Simulation summary

Within rev-vdW-DF2, ZrSnS$_{2}$Se$_{2}$ (space group P3m1) is found to have a ΔH$_{f}$ of -1.01 eV atom⁻¹.